Calculated properties

Q: What does r2SCAN+rVV10 give for AlMeCl2 adsorbed on Si(100)-(2×1), with one H on each dimer atom (coverage 0.85 per nm², intact)?
A: The distortion energy of the surface on adsorption is 0.09 eV, the E(adsorbate in adsorbed geometry) − E(relaxed free adsorbate) is 0.14 eV, the E_int between the deformed adsorbate and surface is -0.90 eV and the Ec^nl contribution to E_ads is -0.31 eV.

Task: estimate the r2SCAN+rVV10 result for yttrium–gadolinium co-doped tetragonal Hf0.5Zr0.5O2 (P42/nmc), on 3.12% and 3.12% of cation sites respectively, with 1.56% of O sites vacant as compensation (stress-free, one quasi-random Hf15Zr15YGdO63 cell) (remark: not checked against measurements).
Answer: short lattice constant of the pseudocubic cell 5.083 Å, intermediate axis length of the pseudocubic unit cell 5.093 Å and pseudocubic long-axis length 5.170 Å

Q: What does r2SCAN+rVV10 give for a single Au adatom on suspended single-layer 1H-MoS2 containing one S vacancy in its upper face, at 4% biaxial tension (where it lands from above)?
A: The Au Bader charge is -0.26 e, the Hirshfeld magnetic moment of Au is 0.09 Bohr magnetons, the M_tot is 1 Bohr magnetons and the shortest gold–molybdenum distance is 2.71 Å.

Q: What does harmonic transition-state theory on rev-vdW-DF2 give for the reaction Ti(N(CH3)2)2Cl2* → Ti(N(CH3)2)2Cl* + Cl* on Si-terminated C54-TiSi2(111) (remark: this method missed its lab check on barriers)?
A: The log10 k_fwd (s⁻¹) at 200 °C is 4.1, the log10 k_fwd (s⁻¹) at 300 °C is 5.6, the log10 k_fwd (s⁻¹) at 400 °C is 6.7, the log10 kb (s⁻¹ per site, unit coverages) at 300 °C is 8.6 and the log10 of the reactive sticking coefficient at 300 °C is -1.3.

Q: What does r²SCAN give for an In atom (bonded to 6 O; 3.43 Å from the defect) at interstitial H (charge +1; as a hydroxyl; nearest metals Ga at 2.3 Å, Zn at 2.6 Å, In at 2.8 Å, In at 2.9 Å and In at 3.0 Å) in amorphous-phase InGaZnO4 (remark: not checked against measurements; a learned potential made the glass; includes a lasting rearrangement of the glass; without the cell's charged background, about 0.2 eV higher per unit of positive charge; with the core hole its sign may differ)?
A: The ΔEB(In 1s, initial state) with respect to the pristine-film In average is -0.04 eV and the initial-state In 1s core-level shift (CLS) from the same atom's binding energy in the pristine structure is -0.07 eV.

Q: What does r²SCAN give for an O atom (bonded to 1 In, 1 Ga and 1 Zn; 3.37 Å from the defect) at an O vacancy (charge +2; the missing O was bonded to 1 Ga and 3 Zn; nearest metals Zn at 1.8 Å, Zn at 2.3 Å, Zn at 2.3 Å, Ga at 2.3 Å and Ga at 3.2 Å) in amorphous phase of In-Ga-Zn-O with 1:1:4 cation stoichiometry (remark: such values missed their lab check; a learned potential made the glass; includes a lasting rearrangement of the glass)?
A: The C_Q(¹⁷O) is -3.25 MHz and the quadrupolar asymmetry parameter ηQ is 0.65.

Task: estimate the a collision-limit estimate on ωB97M-V//PBE0-D3(BJ) result for the gas-phase reaction TaF5(NCMe) → TaF5 + MeCN (NCMe: acetonitrile) (remark: not checked against measurements).
Answer: upper bound on log10(k∞/s⁻¹) at 200 °C 7.5, upper bound on log10(k∞/s⁻¹) at 300 °C 9.3 and upper bound on log10(k∞/s⁻¹) at 400 °C 10.5

Q: What does HSE06 (relaxed in HSE06) give for amorphous indium gallium zinc oxide (In:Ga:Zn = 4:1:1 in atomic ratio) with interstitial oxygen (at a site where it rests at charge 0 as a peroxide ion, with O bonded to In at 2.15 Å, In at 2.37 Å, and O bonded to In at 2.15 Å, In at 2.28 Å, In at 2.38 Å) (remark: a learned potential made the glass; not checked against measurements, and a related check on crystals missed; one site in one model)?
A: The U_eff is -0.98 eV.

Q: What does transition-state theory on HSE06-D3(BJ)//r2SCAN+rVV10 give for the reaction HfCl4 → HfCl3* + Cl* (opening one of the surface's Si-O bonds) on α-cristobalite SiO2(101) with 4.9 Cl per nm² (1.63 nm² cell, gas at 10 Pa) (remark: r2SCAN+rVV10 missed its lab check on sticking probabilities; the product can fall back, so it assumes a further step that takes 1 s)?
A: The log10(net TOF / s⁻¹) at 150 °C, without competing reactions is -30.4, the log10(net TOF / s⁻¹) at 250 °C, without competing reactions is -27.1, the log10(net TOF / s⁻¹) at 350 °C, without competing reactions is -24.8 and the log10(net TOF / s⁻¹) at 450 °C, without competing reactions is -23.2.

Q: What does LAK on r2SCAN geometries give for an O atom (bonded to 4 Zn at 1.91 to 2.02 Å) in amorphous In-Zn oxide (In:Zn = 1:5) (defect-free, quenched sample 2) (remark: such values missed their lab check; a learned potential made the glass)?
A: The C_Q(¹⁷O) is 3.26 MHz.

Q: What does PBE0-D3(BJ) give for the gas-phase reaction Zn(iPr-amd)(C2H5) → ZnH(iPr-amd) + C2H4 (iPr-amd: N,N'-diisopropylacetamidinate)?
A: The ν_imag of the transition state (magnitude) is 787 cm⁻¹, the TS C···H distance (bond cleavage) is 1.663 Å, the TS Zn···C distance (bond cleavage) is 2.107 Å and the zinc-hydrogen distance in the activated complex (bond being formed) is 1.666 Å.

Task: estimate the ωB97M-V/SMD//B3LYP-D4 result for the first transition state in the aqueous cleavage of the Ge-Sn bond of Ge(OH)3-SnH3 (a cluster model of GeSn) by F⁻ (3 further explicit waters, etchant at 1 mol/L, associative path; at this point: Ge-F forms).
Answer: Ge–Sn(leaving group) Wiberg bond index 0.87, IAO charge on the central Ge atom 1.25 e, q_IAO(leaving Sn) 0.58 e and forming-bond Ge–F Wiberg index 0.16

Q: What does DFT-LDA give for Al/Ta co-substituted rutile TiO2 (1 Al and 1 Ta per 8 f.u., each replacing one Ti) (lowest arrangement found, (110) film clamped to the lattice of SnO2, space group Cm, the ideal rutile cell's axes a ≤ b) (remark: the same calculation in PBEsol on the r2SCAN+rVV10 structure missed its lab check; functionals give different space groups; for one orientation of the dopants)?
A: The electronic dielectric constant along a is 6.33, the relative permittivity at optical frequencies for E ∥ b is 6.33 and the clamped-ion dielectric constant in the c direction is 6.57.

Q: What does RPBE//rev-vdW-DF2 give for BBr2* on W(110) (remark: the same calculation in rev-vdW-DF2 missed its lab check; some starts fell apart, so it may be short-lived)?
A: The formation energy relative to HBr(g), BH3(g) and H2(g) is -2.48 eV.

Q: What does ωB97M-V//r2SCAN+rVV10 give for the reaction Ru(EtCp)* + H2 → RuH* + EtCpH on amorphous Al2O3 with 7.2 OH per nm², carrying the product of O-H* + Ru(EtCp)2 → O-Ru(EtCp)* + EtCpH (1.11 nm² cell) (remark: not checked against measurements; one patch of a glass that a learned potential made; the reference surface relaxed to a lower form; the slab has a lower form)?
A: The reaction energy with the products still adsorbed, referenced to the separated reactants is 0.49 eV, the reaction energy to the fully separated products, referenced to the separated reactants is 3.88 eV, the ΔEr for non-interacting reactants going to non-interacting products, with the surface annealed is 3.23 eV and the by-product desorption energy is 3.39 eV.

Task: estimate the HSE result for an amorphous SiO2 layer between (001)-oriented TiN electrodes with an added O coverage of 1.7 nm⁻² (interface 1) (remark: one small model of the interface; this method failed its lab check on electron barriers).
Answer: p-type SBH, EF − E_VBM(oxide) 4.82 eV

Task: estimate the rev-vdW-DF2//r2SCAN+rVV10 result for the reaction N-H* + Ru(EtCp)2 → N-Ru(EtCp)* + EtCpH (Ru(EtCp)2 = bis(ethylcyclopentadienyl)ruthenium) at a full inhibitor layer of methanesulfonic acid (bound by MeSO3H + NH2* → CH3SO3* + NH3; 3.4 per nm²), less one molecule per cell, on amorphous Si3N4 surface with 4.3 NH2 nm⁻² and 4.3 NH nm⁻² (1.16 nm² cell) (remark: not checked against measurements; its edge-sharing tetrahedra may be unusually reactive; one patch of a glass that a learned potential made; the separated products may be too high; the slab has a lower form).
Answer: reaction energy to the fully separated products, referenced to the separated reactants 2.37 eV

Q: What does optB88-vdW//rev-vdW-DF2 give for the loss of one H atom from adsorbed CH3CN to the Ni/Si-terminated NiSi(111) surface, leaving CH2CN* and H* (remark: the same calculation in rev-vdW-DF2 missed its lab check)?
A: The reaction barrier measured from the adsorbed reactant is 1.18 eV and the Ea,app (from the gas-phase reactant) is -0.66 eV.

Q: What does r2SCAN+rVV10 give for a surface Mo atom (bonded to 2 O and 10 Mo, and to O and C of the adsorbate; 0.9 Å below the adsorbate-free surface's top heavy atom) beside intact adsorbed CO2 on Mo(110), with half a layer of O in threefold hollows (2×1) (coverage 0.89 per nm²)?
A: The shortest Mo–O bond is 2.03 Å, the d_max(Mo–O) is 2.12 Å, the shortest Mo-Mo bond distance is 2.64 Å, the length of the longest molybdenum–molybdenum bond is 3.30 Å, the bond length between surface Mo and adsorbate O is 2.27 Å and the bond length between surface Mo and adsorbate C is 2.39 Å.

Q: What does r²SCAN give for a Mn substitutional on Hf in monoclinic HfO2 (net spin 4 μB at charge -1 and 5 μB at charge -2) (remark: the host also self-traps holes; from an extrapolated curve; such barriers missed their lab check, and real ones can be far lower)?
A: The classical activation energy for hole capture at charge -2, from the CC diagram is 0.62 eV.

Task: estimate the r²SCAN result for wurtzite GaN with 16.7% Dy on the cation sublattice (stress-free, one quasi-random Ga40Dy8N48 cell, uniform polarization reversal through the layered hexagonal structure) (remark: not checked against measurements).
Answer: polarisation switching barrier 372.5 meV per formula unit, ΔE between final and initial polarization states, E_final − E_initial, with dopants kept on their original sites 3.2 meV per formula unit and spontaneous polarisation along c, taken as half the switched charge 120.7 μC cm⁻²

Q: What does rev-vdW-DF2 give for the elementary step CH3CHCH2* + * → CH3CHCH* + H* on Rh(211) (remark: not checked against measurements)?
A: The ΔrE for separately adsorbed species is -0.02 eV.

Task: estimate the r2SCAN+rVV10 result for Ni(110) slab, initially bare, with H surface coverage of 2.9 atoms per square nanometre (0.68 nm² cell) (remark: its electronic state is in doubt).
Answer: number of broken back bonds per cell 0.0

Task: estimate the PBE0-D3(BJ)//ωB97X-D3(BJ) result for loss of a neutral Ir atom on electron ionization of gaseous Ir(PF3) to leave PF3⁺ and 2 free electrons (remark: not checked against measurements; includes a large, rough spin-orbit shift).
Answer: reaction threshold energy from thermochemistry at 0 K 13.75 eV

Task: estimate the r2SCAN+rVV10 result for the reaction BH3(g) → BH2* + H* (dissociative adsorption) at the two atoms of one dimer (bare Ge and bare Ge) on 2×1-reconstructed clean Ge(001) surface at −3.0% biaxial in-plane strain (2.41 nm² cell) (remark: this method missed its lab check on barriers; other bonds change too).
Answer: reverse barrier 0.15 eV

Task: estimate the r2SCAN ΔSCF on HSE06 geometries result for an O atom (bonded to 1 Al at 1.76 Å, 1 Ga at 1.99 Å and 1 In at 2.26 Å; 2.7 Å from the defect's centre; 0.6 Å into the amorphous In3GaZn2O8 from the interface) at an O vacancy (charge 0; 2.8 Å into the amorphous In3GaZn2O8 from the interface) in a stack of amorphous Al2O3 on amorphous In3GaZn2O8 (remark: atoms' shifts narrowly missed their lab check; one small model of the interface; includes a wider rearrangement of the stack; not converged with the cell's size).
Answer: O 1s binding energy shift with respect to the same atom without the defect -0.19 eV

Q: What does HSE give for a Ge vacancy near the interface of pseudomorphic Si0.75Ge0.25 on Si(001) (2.1 Å into the Si0.75Ge0.25 from interface 1, at a site bonded to 4 Si) (remark: one site in one model)?
A: The net spin moment, q = +2 is 0.00 Bohr magnetons and the shortest Si···Si separation across the vacancy, charge state +2 is 3.82 Å.

Q: What does CCSD(T)//ωB97X-D3(BJ) give for electron-attachment-induced dissociation of gaseous BrCl into Br⁻ and a neutral chlorine atom (remark: not checked against measurements)?
A: The reaction threshold energy from thermochemistry at 0 K is -1.14 eV.

Q: What does HSE give for a nitrogen–silicon divacancy in Si2N2O [Cmc21] (in its lowest form at each charge) (remark: the supercell may bias an open shell's anisotropy; not checked against measurements)?
A: The lowest eigenvalue of the elastic dipole tensor in charge state 0 (positive for lattice expansion) is -43.7 eV, the intermediate principal elastic dipole component, charge 0 (sign convention: positive = expansive) is -0.7 eV and the largest principal value of the elastic dipole tensor in charge state 0 (positive for lattice expansion) is 0.8 eV.

Q: What does HSE give for amorphous quaternary Al-Sn-Zn-O oxide, Al:Sn:Zn = 1:2:4 by atom count (remark: a learned potential made the glass; not checked against measurements)?
A: The Al contribution to the valence band maximum is 0 %, the Sn contribution to the valence band maximum is 1 %, the Zn contribution to the valence band maximum is 14 % and the O contribution to the valence band maximum is 85 %.

Task: estimate the r2SCAN-D4//ωB97X-D3(BJ) result for electron-impact ion-pair formation from gas-phase N2O giving N2⁺ and O⁻ (parent molecule: nitrous oxide) (remark: not checked against measurements).
Answer: reaction threshold energy from thermochemistry at 0 K 16.29 eV

Task: estimate the B2GP-PLYP-D3(BJ)//ωB97X-D3(BJ) result for gas-phase RuH(PF3)2⁺ production via e⁻ + RuH(PF3)3 → RuH(PF3)2⁺ + PF3 + 2e⁻ (remark: not checked against measurements).
Answer: reaction threshold energy from thermochemistry at 0 K 8.96 eV